DFT results

Calculations on a neutral vacancy on the silicon sublattice (site 2 of 2) in tetragonal ordered Sn0.125Si0.375Ge0.5 (space group P-4m2, No. 115) (32-atom cell, from the pure elements) with r²SCAN (remark: doubtful) yield a defect formation energy of 2.87 eV. With r²SCAN, we obtain for a neutral vacancy on the gallium sublattice (site 1 of 2) in monoclinic Al2GaInN4 (space group Cm, No. 8) (32-atom cell, from the pure elements) (remark: doubtful: it includes the strain energy of another functional's geometry) a defect formation energy of 7.32 eV. Calculations on a neutral vacancy on the zirconium sublattice in hexagonal ZrN (space group P6_3/mmc, No. 194) (36-atom cell, Zr-rich) with PET-OMAD-S (machine-learned potential) yield a defect formation energy of 5.26 eV. Calculations on neutral interstitial molybdenum in orthorhombic ordered Mo0.75W0.25S2 (space group Imm2, No. 44) (24-atom cell, from the pure elements) with rVV10 (remark: doubtful: the cells may differ in a second way, such as a distortion that only some of them made, so their differences needn't come from the stated change) yield a defect formation energy of 2.56 eV. With DFT-LDA, we obtain for a neutral vacancy on the silicon sublattice (site 8 of 9) in trigonal Ge2Si9C (space group P3m1, No. 156) (48-atom cell, from the pure elements) (remark: doubtful: it includes the strain energy of another functional's geometry) a defect formation energy of 1.89 eV. Calculations on a neutral vacancy on the carbon sublattice in rhombohedral Hf2CN (space group R-3m, No. 166) (32-atom cell, from the pure elements) with GGA-PBEsol yield a defect formation energy of 1.75 eV. With GGA-PBE, we obtain for a neutral vacancy on the silicon sublattice (next to 3 C and 1 Ge) in monoclinic ordered Si1.5Ge0.5C (space group C2, No. 5) (36-atom cell, from the pure elements) (remark: doubtful) a defect formation energy of 0.74 eV. With GGA-PBEsol, we obtain for a neutral vacancy on the oxygen sublattice (next to 3 Mg and 3 Zn) in monoclinic Zn2Mg5O7 (space group C2/m, No. 12) (56-atom cell, from the pure elements) a defect formation energy of 5.19 eV. With LAK, we obtain for a neutral vacancy on the scandium sublattice (site 3 of 3) in monoclinic AlGaSc3N5 (space group Cm, No. 8) (30-atom cell, from the pure elements) (remark: doubtful: it includes the strain energy of another functional's geometry) a defect formation energy of 9.11 eV. With GGA-PBEsol, we obtain for a neutral vacancy on the germanium sublattice (site 3 of 3) in triclinic SnGe3Se2Te2 (space group P1, No. 1) (32-atom cell, from the pure elements) (remark: doubtful) a defect formation energy of 0.43 eV. Calculations on a neutral vacancy on the selenium sublattice (site 2 of 2) in monoclinic ordered CdSe0.5Te0.5 (space group P2, No. 3) (24-atom cell, from the pure elements) with SevenNet-l3i5 (machine-learned potential) yield a defect formation energy of 2.67 eV. With MACE-MPA-0 (machine-learned potential), we obtain for a neutral vacancy on the antimony sublattice (site 1 of 2) in a sheet of GeSb2STe3 (28-atom cell, from the pure elements) a defect formation energy of 0.70 eV.